Simulation summary

We ran r²SCAN on Ca2 Ge4 Ir3 (Cmce) and found that its computed band-gap energy (incl. SOC) is 0.00 eV.

When Mn2 Sn1 Te4 (Pnma) is calculated with r²SCAN+rVV10, the computed band-gap energy (incl. SOC) is 0.00 eV.